NiAlNO [P4/nmm], (101) surface, 12.5 Å film by LDA → electronic density of states near the Fermi level (within about 0.2 eV) 0.300 states/eV per atom
Ta6Mo [I4/mmm] by r2SCAN → electronic density of states near the Fermi level (within about 0.2 eV) 1.168 states/eV per atom
Hf2ZrC2N(10-10) [P-3m1, No. 164], 5.6 Å thick film by PBEsol → electronic density of states near the Fermi level (within about 0.2 eV) 0.588 states/eV per atom
Ti6In2N, slab model of the (111) surface, approximately 10 Å thick, indexed in the ordered unit cell, with Al on the outermost In sites by PBEsol → electronic density of states near the Fermi level (within about 0.2 eV) 1.200 states/eV per atom, electron spin polarization in an energy window around EF 13.07 %, highest spin moment of any atom 0.468 Bohr magnetons
Fe3Ga2 [R-3m, No. 166] by PBEsol → electronic density of states near the Fermi level (within about 0.2 eV) 0.624 states/eV per atom, electron spin polarization in an energy window around EF -33.19 %, highest spin moment of any atom 2.258 Bohr magnetons
Ca3Pt2In3(10-10) [P-62m, No. 189], 19.1 Å thick film by optB88-vdW (remark: doubtful) → electronic density of states near the Fermi level (within about 0.2 eV) 0.577 states/eV per atom
WFe2Al [P4/mmm, No. 123] by HSE06 → electronic density of states near the Fermi level (within about 0.2 eV) 0.440 states/eV per atom, Fermi velocity averaged over the Fermi surface 4.062 10⁵ m/s
LiTl2TiCl6(10-10) [P-3m1, No. 164], 11.9 Å thick film by PBEsol → electronic density of states near the Fermi level (within about 0.2 eV) 0.611 states/eV per atom, electron spin polarization in an energy window around EF 99.99 %, highest spin moment of any atom 0.801 Bohr magnetons
MnRu2Sn(110) [Fm-3m, No. 225], 6.5 Å thick film by HSE06 (remark: not the ground state) → electronic density of states near the Fermi level (within about 0.2 eV) 0.436 states/eV per atom, highest spin moment of any atom 4.386 Bohr magnetons
TaNb2Al9(110) [C2/m, No. 12], 10.5 Å thick film by optB88-vdW → electronic density of states near the Fermi level (within about 0.2 eV) 0.383 states/eV per atom
SmAu2Si2(100) [I4/mmm, No. 139], 4.3 Å thick film by PBEsol+U+SOC → electronic density of states near the Fermi level (within about 0.2 eV) 0.629 states/eV per atom, highest spin moment of any atom 5.707 Bohr magnetons, largest single-atom μ_orb (magnitude) 1.448 Bohr magnetons
YAlSi, slab model of the (110) surface, approximately 7 Å thick, indexed in the ordered unit cell, with In on the outermost Al sites by HSE06 → electronic density of states near the Fermi level (within about 0.2 eV) 0.367 states/eV per atom
NaO3(100) [Imm2, No. 44], 9.3 Å thick film by LDA (remark: doubtful: the cells may differ in a second way, such as a distortion that only some of them made, so their differences needn't come from the stated change) → electronic density of states near the Fermi level (within about 0.2 eV) 0.442 states/eV per atom
HfZrRuRh(110) [F-43m, No. 216], 4.6 Å thick film by HLE17 → electronic density of states near the Fermi level (within about 0.2 eV) 0.746 states/eV per atom
delta′-Ti2N(101), 7.4 Å thick film by HISS → electronic density of states near the Fermi level (within about 0.2 eV) 0.487 states/eV per atom
AuNiSb [F-43m], (110) surface, 8.5 Å film by r2SCAN → electronic density of states near the Fermi level (within about 0.2 eV) 0.530 states/eV per atom
Sc3Ru2NiSn3, slab model of the (10-10) surface, approximately 13 Å thick, indexed in the ordered unit cell, with Hf on the outermost Sc sites by PBEsol → electronic density of states near the Fermi level (within about 0.2 eV) 0.640 states/eV per atom
Zr2NbBi(110) [P4/mmm, No. 123], 15.5 Å thick film by PBEsol → electronic density of states near the Fermi level (within about 0.2 eV) 0.773 states/eV per atom
Au2Cu13(100) [P-1, No. 2], 10.7 Å thick film by PBEsol → electronic density of states near the Fermi level (within about 0.2 eV) 0.289 states/eV per atom
Nb5Au(100) [Cmmm, No. 65], 6.9 Å thick film by LDA → electronic density of states near the Fermi level (within about 0.2 eV) 1.298 states/eV per atom
Co2PtNiAl2 [P4mm, No. 99] by vdW-DF2 → electronic density of states near the Fermi level (within about 0.2 eV) 0.822 states/eV per atom, electron spin polarization in an energy window around EF -40.10 %, highest spin moment of any atom 1.150 Bohr magnetons
NbNiAl2 [I-4m2] by HSE06 → electronic density of states near the Fermi level (within about 0.2 eV) 0.602 states/eV per atom, Fermi velocity averaged over the Fermi surface 4.304 10⁵ m/s
MgScNi [P-62m], (10-10) surface, 18.2 Å film by r2SCAN → electronic density of states near the Fermi level (within about 0.2 eV) 0.776 states/eV per atom
Sn2AsTe [R3m] by SCAN+rVV10 → electronic density of states near the Fermi level (within about 0.2 eV) 0.496 states/eV per atom, Fermi velocity averaged over the Fermi surface 6.025 10⁵ m/s
V4AuCuC2(11-20) [P-6m2, No. 187], 7.2 Å thick film by r2SCAN → electronic density of states near the Fermi level (within about 0.2 eV) 0.836 states/eV per atom
TiCu8 [I4/mmm, No. 139] by PBEsol → electronic density of states near the Fermi level (within about 0.2 eV) 0.711 states/eV per atom
MnIr2Al4 [R-3m, No. 166] by PBEsol → electronic density of states near the Fermi level (within about 0.2 eV) 0.323 states/eV per atom, electron spin polarization in an energy window around EF -21.57 %, isotropic shear modulus μ (Hill approximation) 80.94 GPa, Young's modulus E in the Hill approximation 209.6 GPa, elastic stiffness c11 305.3 GPa, elastic stiffness c12 136.4 GPa
TiVAl2(110) [P4/mmm, No. 123], 9.6 Å thick film by HSEsol → electronic density of states near the Fermi level (within about 0.2 eV) 0.435 states/eV per atom
RuNi4Al5(100) [C2/m, No. 12], 17.8 Å thick film by HISS → electronic density of states near the Fermi level (within about 0.2 eV) 0.255 states/eV per atom
PdTaF6 [C2/m, No. 12], nanosheet, 1-layer-thick film by rVV10 → electronic density of states near the Fermi level (within about 0.2 eV) 0.625 states/eV per atom
MgHfZn, slab model of the (100) surface, ~8 Å thick, outermost Mg replaced by Cd by PBEsol → electronic density of states near the Fermi level (within about 0.2 eV) 0.687 states/eV per atom
Y5Te(110) [P4/mmm, No. 123], 8.0 Å thick film by LDA → electronic density of states near the Fermi level (within about 0.2 eV) 1.521 states/eV per atom